GAM gives tetragonal CaB2C2 [I4/mcm, tetragonal] a calculated minimum vertical band gap of 0.864 eV.

HSE06 gives orthorhombic K2S3(100) [Cmc21, orthorhombic] (7.2 Å film) a calculated minimum vertical band gap of 2.819 eV.

HSE06 predicts that rhombohedral Cd3HgZnS5(11-20) [R3m, rhombohedral] (6.1 Å film) has a calculated minimum vertical band gap of 2.526 eV.

HSE06 predicts that SrCl4 [P-1] has a calculated minimum vertical band gap of 4.505 eV.

HISS+SOC gives tetragonal LaVO4(001) [I41/a, tetragonal] (11.9 Å film) a calculated minimum vertical band gap of 5.349 eV.

HISS predicts that tetragonal KNaMoO2F4(100) [P4/nmm, tetragonal] (9.0 Å film) has a calculated minimum vertical band gap of 4.128 eV.

HSE06 predicts that monoclinic Cd3Hg2S2Te3(010) [Cm, monoclinic] (8.8 Å film) has a calculated minimum vertical band gap of 1.938 eV.

PBEsol gives chalcopyrite-ordered InGaAs2(110) (6.2 Å film) a calculated minimum vertical band gap of 0.718 eV. As measured, bulk Ga0.5In0.5As (alloy, F-43m) has a band gap of 0.75 eV.

r²SCAN predicts that the (001) surface of RbNaZnS2 [C2/c] (10.6 Å film) has a calculated minimum vertical band gap of 2.715 eV.

HSE06 gives cubic SrAuP(110) [P213, cubic] (9.3 Å film) a calculated minimum vertical band gap of 1.232 eV.

rev-vdW-DF2 predicts that a 2D sheet of rhombohedral Pt3PdSe8 [R-3m, rhombohedral] (1 layer) has a calculated minimum vertical band gap of 1.157 eV.

HSE06 gives the (100) surface of CuBiS2 [Fdd2] (7.6 Å film) a calculated minimum vertical band gap of 1.960 eV. Experiment gives bulk CuBiS2 (Pnma) a band gap of 1.65 eV.

r²SCAN predicts that cubic HfNiGe [F-43m, cubic] has a calculated minimum vertical band gap of 1.545 eV.

HISS predicts that tetragonal BaSr3Sb2O(100) [I4mm, tetragonal] (5.0 Å film) has a calculated minimum vertical band gap of 1.216 eV.

HSE12 gives trigonal SrGaSiH [P3m1, trigonal] a calculated minimum vertical band gap of 1.940 eV.

HISS gives a 2D sheet of monoclinic W2S3Te [C2/m, monoclinic] (3 layers) a calculated minimum vertical band gap of 1.949 eV and a directionally averaged hole effective mass (harmonic mean) of 0.643 m_0.

HISS predicts that orthorhombic ScAsTe(010) [Pnma, orthorhombic] (7.8 Å film) has a calculated minimum vertical band gap of 0.999 eV.

PBEsol gives monoclinic NaAuSe2(010) [P21/c, monoclinic] (4.2 Å film) a calculated minimum vertical band gap of 1.192 eV.

HSE03 predicts that tetragonal Ag2AlBSe4(100) [I-4, tetragonal] (8.6 Å film) has a calculated minimum vertical band gap of 1.822 eV.

r²SCAN predicts that monoclinic Ge3S2I2 [C2/m, monoclinic] has a calculated minimum vertical band gap of 1.087 eV.

r²SCAN gives monoclinic Cs2Al2P2S(010) [C2/m, monoclinic] (7.9 Å film) a calculated minimum vertical band gap of 2.135 eV.

HISS predicts that monoclinic Ga2Si2O7(110) [C2/m, monoclinic] (14.5 Å film) has a calculated minimum vertical band gap of 6.294 eV.

N12-SX predicts that the (100) surface of AgCu2PSe4 [I-42m] (14.3 Å film) has a calculated minimum vertical band gap of 1.828 eV.

evGW0@r2SCAN predicts that a sheet of In2TeSe [P-3m1] (1 layer) has a calculated minimum vertical band gap of 2.689 eV.

HISS predicts that a (100) slab of Li5CuO4 (about 10 Å thick (on the ordered crystal's own axes), with K for the outermost Li) has a calculated minimum vertical band gap of 1.425 eV.

r2SCAN+rVV10 gives a 2D sheet of rhombohedral HfZrSnSe6 [R3, rhombohedral] (2 layers) a calculated minimum vertical band gap of 0.866 eV.

HISS+SOC gives a (010) slab of LaPTe (about 8 Å thick (on the ordered crystal's own axes), with S for the outermost Te) a calculated minimum vertical band gap of 0.413 eV.

HSE12 predicts that rhombohedral KBiSTe [R3m, rhombohedral] has a calculated minimum vertical band gap of 2.286 eV.

HSE06 gives orthorhombic Cs2HgClBr3 [Immm, orthorhombic] a calculated minimum vertical band gap of 3.288 eV.

HSE06 predicts that orthorhombic LaInPo2(010) [Amm2, orthorhombic] (8.9 Å film) has a calculated minimum vertical band gap of 1.184 eV.

r²SCAN gives CsRbPdS2 [Imm2] a calculated minimum vertical band gap of 1.738 eV.

r²SCAN gives trigonal RbKCd2As2(11-20) [P-3m1, trigonal] (4.5 Å film) a calculated minimum vertical band gap of 1.564 eV.